{"formula": "ordered In0.625Ga0.375Te", "sg": "C2", "case": "+0.75% shear strain between [100] and [010]", "xc": "r²SCAN", "mean nearest-neighbor separation [Å]": 2.773, "minimum first-shell distance around Te [Å]": 2.645, "maximum distance from Te to its first-shell neighbors [Å]": 3.247}
{"formula": "Pt3Ge", "sg": "C2/m", "case": "at 6 GPa", "xc": "GGA-PBEsol", "average volume per atom [Å^3/atom]": 15}
{"formula": "cubic perovskite CsSrF3", "xc": "r²SCAN+D3(BJ)", "remark": "doubtful", "hole conductivity effective mass (directional harmonic mean) [m0]": 1.632}
{"formula": "copper magnesium tin sulfide Cu2MgSnS4", "sg": "P-3m1", "case": "at 6 GPa", "xc": "CHGNet 0.3.0 (machine-learned potential)", "remark": "doubtful: it relaxed to a cell whose proportions differ from the given one's by over 8%", "average volume per atom [Å^3/atom]": 20}